DFT results

* monoclinic As2S2Se (P21/c, #14): r2SCAN+D4 E_f -0.15 eV/atom